First-principles data

| Crystal | Space group | Method | Result |
|---|---|---|---|
| Al3Ni | Pm-3m | GGA-PBE | elastic constant C44 26.17 GPa; Poisson's ratio (Hill average) 0.355; longitudinal speed of sound in a polycrystal 6.263 km/s; transverse speed of sound in a polycrystal 2.971 km/s; elastic Debye temperature 410.6 K |
| NaCuI₂ | P4/mmm | PET-MAD-S 1.6 (machine-learned potential) | elastic constant C44 13.46 GPa |
| FeCo₃Ni₃Ge | P4mm | PET-OMat-S (machine-learned potential) | elastic constant C44 116.1 GPa |
| HgZn₃S₂Te₂ | P3m1 | Stillinger-Weber (force field) | elastic constant C44 23.58 GPa |
| RbBr₂F | P4/mmm | PET-MAD-S 1.6 (machine-learned potential) | elastic constant C44 0.39 GPa; Poisson's ratio (Hill average) 0.374 |
| Cs2AuInI6 | P4/mmm | PET-OMAD-S (machine-learned potential) | elastic constant C44 8.96 GPa |
| InBSb₂ | P3m1 | PET-OMat-S (machine-learned potential) | elastic constant C44 18.75 GPa |
| Ba₂Hf₂P₃F₃ | P6̄m2 | PET-MAD-S 1.6 (machine-learned potential) | elastic constant C44 6.70 GPa |
| GeC | R3̄m | PET-OMat-S (machine-learned potential) | elastic constant C44 104.5 GPa |
| Ge₅SiN₈ | I4̄ | PET-MAD-S 1.6 (machine-learned potential) | elastic constant C44 171.2 GPa; Poisson's ratio (Hill average) 0.273; Vickers hardness (empirical estimate) 17.74 GPa; longitudinal speed of sound in a polycrystal 8.300 km/s; transverse speed of sound in a polycrystal 4.638 km/s; elastic Debye temperature 692.6 K |
| LiBS₂ | I4̄2d | PET-OMat-S+D3(BJ) (machine-learned potential) | elastic constant C44 55.42 GPa; Poisson's ratio (Hill average) 0.286; longitudinal speed of sound in a polycrystal 7.212 km/s; transverse speed of sound in a polycrystal 3.946 km/s; elastic Debye temperature 540.5 K |
| VNb₂CN₂ | I4mm | MACE-MPA-0 (machine-learned potential) | elastic constant C44 80.75 GPa; Poisson's ratio (Hill average) 0.322; longitudinal speed of sound in a polycrystal 7.572 km/s; transverse speed of sound in a polycrystal 3.879 km/s; elastic Debye temperature 590.0 K |